{"formula": "monoclinic Ga₂O₃", "case": "gallium-site rhodium (RhGa), charge +1, spin 1/2, on the Ga site with 6 O at a mean 2.00 Å, about Cs symmetry, nucleus: Ga with 4 O at 1.82 to 1.88 Å, 3.36 Å from the atom with the most spin, mean of 2 alike", "xc": "PBEsol on HSE06 geometries", "remark": "the sign means little, as η is near 1", "nuclear quadrupole coupling constant (NQCC) of gallium-69 [MHz]": 21.3}
{"formula": "wurtzite GaN", "sg": "P6₃mc", "case": "gallium-site manganese neighboring gallium-site magnesium (MnGa–MgGa), charge -1, spin 2, about Cs symmetry, nucleus: Ga with 4 N at 1.93 to 1.95 Å, 3.18 Å from the atom with the most spin, mean of 2 alike", "xc": "r²SCAN on HSE06 geometries", "nuclear quadrupole coupling constant (NQCC) of gallium-69 [MHz]": -3.93, "site spin magnetisation (Voronoi-cell integration) [electrons]": 0.011}